* baddeleyite (zirconium oxide), H-Y pair (H<sub>i</sub>–Y<sub>Zr</sub>), charge -1, spin 1/2, about C1 symmetry, nucleus: Zr with 7 O at 2.03 to 2.29 Å, 3.32 Å from the atom with the most spin: r²SCAN on HSE06 geometries (remark: hardly checked against measurements for such a metal; this charge is never the stable one; much of the isotropic part may be the PAW potential's error; the isotropic part is numerically unsure by about 3 MHz; the orbital term is left out, and may be large; the isotropic part lacks core polarization; in a test radical the isotropic part was over 25% off the all-electron value) isotropic ⁹¹Zr hyperfine coupling a 8.99 MHz
* gaseous B(NMe2), name: (dimethylamido)boron: G0W0@ωB97X-D3(BJ)//ωB97X-D3(BJ) binding energy of occupied level 1 (counted from the highest, with levels of like energy grouped) 8.7 eV, binding energy of occupied level 2 (counted from the highest, with levels of like energy grouped) 10.5 eV, binding energy of occupied level 3 (counted from the highest, with levels of like energy grouped) 14.4 eV, binding energy of occupied level 4 (counted from the highest, with levels of like energy grouped) 15.0 eV, binding energy of occupied level 5 (counted from the highest, with levels of like energy grouped) 16.4 eV, binding energy of occupied level 6 (counted from the highest, with levels of like energy grouped) 16.6 eV
* α-cristobalite SiO<sub>2</sub>(101) slab terminated by 2.4 Me3SiO and 2.4 OH groups per nm² of surface, Cl atom (bonded to Al; one of 2 alike) of intact adsorbed AlMeCl2, adsorbed at a surface density of 0.61 × 10¹⁴ per cm²: HSE06 ΔSCF on r²SCAN+rVV10 geometries (remark: its lab check passed, but had no case like this; one of several forms of this termination) core-level Cl 2p3/2 binding energy (from the vacuum level of the adsorbate-free surface, calibrated to one measured line) 203.59 eV
* rhombohedral lanthanum aluminum oxide, substitutional Ge on the La site, μ<sub>i</sub> = μ<sub>i</sub>(pure element) for every species: HSE06 hybrid DFT (remark: a hybrid suits this metal reservoir poorly; not checked against measurements) formation energy with Fermi level in mid gap 7.56 eV, most stable charge with Fermi level in mid gap -1 e, formation energy with Fermi level at valence band top (charge +1) 5.96 eV, formation energy with Fermi level at valence band top (charge -1) 10.30 eV
* clean amorphous InGaZnO<sub>4</sub>, In atom (bonded to O of the surface) of adsorbed InCp (with a ligand detached from its metal), adsorbed at a surface density of 0.86 × 10¹⁴ per cm²: PBEsol ΔSCF on r²SCAN+rVV10 geometries (remark: its lab check passed, but had no case like this; one small patch, and a learned potential made the glass; partly dissociated, with a bond stretched by over 18%) core-level In 3d5/2 binding-energy shift (relative to the substrate's own line) 0.71 eV
* LiIr<sub>3</sub> (space group Imm2), (110) single crystal, in-plane transport perpendicular to [001], fully diffuse surface scattering (p = 0): r²SCAN + a Boltzmann size-effect model (remark: not checked against measurements; its bulk resistivity comes from a calculation that missed its lab check) square-wire resistivity at 295 K (5 nm wide) 42.4 μΩ cm, square-wire resistivity at 295 K (10 nm wide) 32.0 μΩ cm, square-wire resistivity at 295 K (20 nm wide) 26.6 μΩ cm
* alpha-aluminium oxide (space group R-3c), substitutional Ni on the Al site, charge -1, spin 1, about C3 symmetry, nucleus: Al with 6 O at 1.83 to 2.01 Å, 2.76 Å from the atom with the most spin, mean of 3 alike: HSE06 hybrid DFT (remark: the isotropic part lacks core polarization) isotropic ²⁷Al hyperfine coupling a -1.46 MHz, axial ²⁷Al hyperfine coupling b (A∥ = a + 2b) 0.87 MHz
* tantalum interstitial in amorphous Ta<sub>2</sub>N, optimized from starting points in the largest free-volume pockets, avg. over sites: RPBE on r²SCAN geometries (remark: not checked against measurements; a learned potential made the glass; the glass settled further at some sites) solution energy (against bulk Ta) 0.25 eV
* (10-10)-oriented LaCl<sub>3</sub> surface, reaction La* + 3 Cl* + 3 H(Me2amd)(g) → La vacancy + La(Me2amd)3(g) + 3 HCl(g) (Me2amd = N,N'-dimethylacetamidinate) at a top La atom (originally bonded to 8 Cl), 1.96 nm² slab cell: r²SCAN+rVV10 (remark: this method missed its lab check on which materials etch) overall reaction energy per atom removed 6.57 eV
* single Fe atom adsorbed at a close-packed step of Pt(100): transition-state theory on PBEsol with r²SCAN+rVV10's prefactor (remark: the same calculation in r2SCAN+rVV10 missed its lab check on barriers; the prefactor is assumed, and may be tenfold off) rate per path of descending the step by exchange (25 °C) 0.022 s⁻¹, rate per path of descending the step by exchange (100 °C) 17 s⁻¹, rate per path of descending the step by exchange (250 °C) 33000 s⁻¹, rate per path of descending the step by exchange (400 °C) 2.2e+06 s⁻¹
* MgZn<sub>3</sub>Se<sub>4</sub> (space group P-43m), substitutional Cr on the Zn site, atomically ordered alloy, each species in equilibrium with its pure elemental phase: HSE06 hybrid DFT (remark: a hybrid suits this metal reservoir poorly; not checked against measurements) formation energy with Fermi level in mid gap 0.65 eV, most stable charge with Fermi level in mid gap 0.00 e, formation energy with Fermi level at valence band top (charge +1) 0.06 eV, formation energy with Fermi level at valence band top (charge 0) 0.65 eV, formation energy with Fermi level at valence band top (charge -1) 2.98 eV
* amorphous In-Ga-Zn oxide (In:Ga:Zn = 1:1:2), Zn atom (bonded to 4 O; 3.79 Å from the defect) at an O vacancy (charge +2; the missing O was bonded to 1 In and 2 Ga; nearest metals Ga at 1.8 Å, In at 2.4 Å, Ga at 2.7 Å, Ga at 3.2 Å and In at 3.6 Å): r2SCAN meta-GGA (remark: such values missed their lab check; a learned potential made the glass) quadrupole coupling C_Q of ⁶⁷Zn 39.6 MHz, field-gradient asymmetry η 0.67
* Al(CH<sub>3</sub>)<sub>2</sub>Cl + CH<sub>3</sub>CH(CH<sub>3</sub>)OH → Al(CH<sub>3</sub>CH(CH<sub>3</sub>)O)(CH<sub>3</sub>)Cl + CH<sub>4</sub> (protonolysis, gas phase): ωB97M-V//ωB97X-D3(BJ) reaction enthalpy at 298 K -140.1 kJ/mol, Gibbs energy of reaction at 100 °C and 1 bar -121.3 kJ/mol, Gibbs energy of reaction at 200 °C and 1 bar -115.6 kJ/mol, Gibbs energy of reaction at 300 °C and 1 bar -109.7 kJ/mol, Gibbs energy of reaction at 400 °C and 1 bar -103.6 kJ/mol
* c-boron nitride, O-Mg pair (O<sub>N</sub>–Mg<sub>B</sub>), ground-state configuration in each charge state: HSE06 hybrid DFT (remark: not checked against measurements) lowest principal value of the elastic dipole (positive if it expands the crystal) (charge 0) 23.0 eV, middle principal value of the elastic dipole (positive if it expands the crystal) (charge 0) 24.2 eV, highest principal value of the elastic dipole (positive if it expands the crystal) (charge 0) 24.2 eV
* bimolecular metathesis of gaseous Si(CH<sub>3</sub>)<sub>3</sub>(N(CH<sub>3</sub>)<sub>2</sub>) and GeH<sub>4</sub> to gaseous SiH(CH<sub>3</sub>)<sub>2</sub>(N(CH<sub>3</sub>)<sub>2</sub>) and GeH<sub>3</sub>CH<sub>3</sub>: PW6B95-D3(BJ)//ωB97X-D3(BJ) (remark: not checked against measurements) activation enthalpy at 298 K (from separated reactants, singlet path) 302.9 kJ/mol
* 4H-SiC (space group P63mc), Sc on Si's site next to vanadium (V, which isn't a vacancy) on Si's site, on the quasi-cubic site of Si and the quasi-cubic site of Si, net spin 0 μB at charge 0 and 1 μB at charge -1, in a metastable form at charge 0: r2SCAN meta-GGA (remark: this method missed its lab check) transition level above valence band (0/-1) 1.47 eV, transition level below conduction band (0/-1) 1.14 eV
* bare TiN (100) substrate, O atom (in C6H5CoO; bonded to C, and to Ti of the surface) of the adsorbed product of the step CoCp(CO)2 → Co(C5H5)(CO)* + CO*, adsorbed at a surface density of 0.86 × 10¹⁴ per cm²: r²SCAN+rVV10 (remark: the product may have lower forms) bond length O-C 1.21 Å, bond length O-Ti (to the surface) 2.19 Å, height above the adsorbate-free surface's top heavy atom 2.1 Å
* alpha-quartz germanium oxide (space group P3<sub>1</sub>21), H-Al pair (H<sub>i</sub>–Al<sub>Ge</sub>), charge +1, spin 1/2, about C1 symmetry, nucleus: Ge with 4 O at 1.73 to 1.74 Å, 3.56 Å from the atom with the most spin: HSE06 hybrid DFT (remark: HSE06, which gave the structure, may spread the hole too far) quadrupole coupling eQVzz/h of ⁷³Ge -8.64 MHz, field-gradient asymmetry η 0.85, net spin on the atom (in its Voronoi cell) -0.001 electrons, net p spin on the atom (in its PAW sphere) -0.001 electrons
* fluorinated monoclinic HfO2(-111), with 18.3 F per nm², ligand transfer F* + In(CH3)3 → CH3* + InF(CH3)2, which hands CH3 to a top Hf atom (originally bonded to 5 F and 3 O), 1.31 nm² cell: rev-vdW-DF2//r²SCAN+rVV10 (remark: not checked against measurements; the starting site has a lower form; the surface is metastable, as it has a lower form) energy of the most strongly bound state found (relative to the separated reactants) -1.16 eV, reaction energy (from the most strongly bound state found to the separated products) 2.15 eV
* β-trisilicon tetranitride (space group P6<sub>3</sub>/m), B-Al pair (B<sub>Si</sub>–Al<sub>Si</sub>), charge -1, spin 1/2, about Cs symmetry, nucleus: Si with 4 N at 1.73 to 1.74 Å, 3.39 Å from the atom with the most spin, mean of 2 alike: PBEsol on HSE06 geometries (remark: the isotropic part lacks core polarization) isotropic ²⁹Si hyperfine coupling a 3.18 MHz, axial ²⁹Si hyperfine coupling b (A∥ = a + 2b) -0.41 MHz
* the aqueous half-reaction [VOF4(H2O)]⁻ + H⁺ + e⁻ ⇌ [VF4(OH)(H2O)]⁻: ωB97M-V/C-PCM//B3LYP-D4 with no outer waters (remark: the same calculation in ωB97M-V/SMD missed its lab check) standard reduction potential vs SHE 0.73 V
* GaAlSb<sub>2</sub> (space group P-4m2), substitutional Cu on the Al site, ordered alloy: HSE06 hybrid DFT (remark: spin-orbit coupling matters here, and is left out; may be too deep; less sure for a partly filled d or f shell; this method missed its lab check) transition level above valence band (-1/-2) 0.47 eV, transition level below conduction band (-1/-2) 0.62 eV
* vacuum-separated Hf<sub>0.5</sub>Zr<sub>0.5</sub>O<sub>2</sub> (001) slab containing 2 cation planes and constructed from the tetragonal structure (space group P42/nmc), indices in the a, b, c = 3.6, 3.6, 5.2 Å setting, Hf/Zr alternating plane by plane, after adsorption of 2 H<sub>2</sub>O per side per 26 Å² cell: HSE06 on r²SCAN+rVV10 geometries (remark: not checked against measurements; it may have no barrier to the lower form; only metastable) energy relative to the bulk monoclinic (P21/c) phase and free H2O at 0 K 230.0 meV per cation
* individual indium atom on otherwise adsorbate-free silicon (100) with rows of buckled dimers forming a p(2×2) structure: DFT (PBEsol) (remark: the same calculation in r2SCAN+rVV10 missed its lab check on metal adatoms) adsorption energy from the free atom (negative if bound) -2.889 eV
* the gas-phase protolysis TaH3F2 + H2 → TaH4F + HF: collision-limit rate theory on PW6B95-D3(BJ)//ωB97X-D3(BJ) (remark: the same calculation in ωB97M-V missed its lab check on rates; no saddle was found, and the real rate may be far lower) log10 of an upper bound on the rate constant in cm³ molecule⁻¹ s⁻¹ (100 °C, high-pressure limit) -38.6, log10 of an upper bound on the rate constant in cm³ molecule⁻¹ s⁻¹ (200 °C, high-pressure limit) -31.9, log10 of an upper bound on the rate constant in cm³ molecule⁻¹ s⁻¹ (300 °C, high-pressure limit) -27.6, log10 of an upper bound on the rate constant in cm³ molecule⁻¹ s⁻¹ (400 °C, high-pressure limit) -24.6
* Cu(110) with no preadsorbed species, gain peak (mostly the antisymmetric deformation of CH3 bonded to N) in the infrared difference spectrum (after less before, reacting groups only, field normal to the surface, 20 cm-1 line width) of the step SiMe3(NMe2) → SiMe3* + NMe2*, 1.1 nm² per periodic cell: r²SCAN+rVV10 (remark: such values missed their lab check in r2SCAN+rVV10; the product may have lower forms) harmonic wavenumber 1490 cm-1
* Al<sub>3</sub>Hf (space group I4/mmm), free-standing 1.05 nm diameter [100] nanowire, tI8 D0₂₂ lattice, 20 atoms per period along the axis, as Al<sub>15</sub>Hf<sub>5</sub>: PBEsol + non-self-consistent spin-orbit coupling on rescaled r²SCAN geometries (remark: partly reconstructed from the ideal cut) density of states at the Fermi level 0.594 states/(eV atom)
* Ir(C<sub>2</sub>H<sub>4</sub>)<sub>2</sub>(acac) adsorbed on Ir(211) precovered with 5.5 H per nm², 1.82 nm² cell, acac: acetylacetonate: RPBE//rev-vdW-DF2 (remark: the same calculation in rev-vdW-DF2 missed its lab check on clean surfaces; it may split as it lands) change in adsorption energy from the clean surface (positive if weaker) 1.00 eV
* nitrided GeO2 on Ge(001), O atom (bonded to 1 P at 1.60 Å and 1 Ge at 1.75 Å with an angle of 141°; bonded to the added P; 3.5 Å into the amorphous GeO2 from the interface) at a Ge dangling bond (backed by three O) with P in place of the Ge (charge 0; 5.1 Å into the amorphous GeO2 from the interface) in a stack: r²SCAN ΔSCF on HSE06 geometries (remark: atoms' shifts narrowly missed their lab check; one small model of the interface) core-level O 1s binding-energy shift (relative to the mean line inside the amorphous GeO2 without the defect) 0.01 eV
* aqueous cleavage of the Si-O bond of Si(OH)2-O in the ring Si(OH)2O(SiH2O) (a cluster model of strained SiO2) by HO2⁻ (keeping its O-O bond), 3 added explicit waters, c(etchant) = 1 mol/L, along the associative path: ωB97M-V/C-PCM//B3LYP-D4 (remark: this method missed its lab check; another of the molecules may react from a side branch more easily) Gibbs energy barrier at 25 °C (largest rise from the reactants or any minimum reached first) 35.8 kJ/mol, log10 of the Eyring rate per bond in s⁻¹ (25 °C, 1 mol/L of etchant) 6.5
* tetragonal strontium titanium oxide, substitutional W on the Ti site, net magnetization 0 μB (q = +2), 1 μB (q = +1): HISS (remark: depends on the cell's size; may include a distortion of the host itself; such barriers missed their lab check, and real ones can be far lower) classical capture barrier from the configuration-coordinate curves (electron capture at charge +2) 0.09 eV, classical capture barrier from the configuration-coordinate curves (hole capture at charge +1) 1.70 eV
* bare (111)-oriented nickel surface, ordered monolayer of the phosphonic acid C11H25O3P (R-PO(OH)2 → RPO3H* + ½ H2, R = undecyl), packing density 3.85 molecules/nm², 1 per supercell: BEEF-vdW on rev-vdW-DF2 geometries (remark: not checked against measurements) reaction energy per molecule (from the uncoated surface and the gas, negative if favourable) -1.47 eV, work function of the uncoated surface 5.28 eV